DFT results

We ran DFT (PBEsol) on rock-salt NbC (Fm-3m) and found that its density of states within about 0.2 eV of the Fermi level is 0.361 states/eV per atom, its mean Fermi velocity is 8.204 10⁵ m/s, its shear modulus (Hill average) is 213.7 GPa, its Young's modulus (Hill average) is 524.9 GPa, its elastic constant C11 is 718.8 GPa and its elastic constant C12 is 123.3 GPa. As measured, it has a shear modulus of 182 GPa, a Young's modulus of 580 GPa, a C11 of 620 GPa (rock salt, single crystal) and a C12 of 200 GPa (rock salt, single crystal).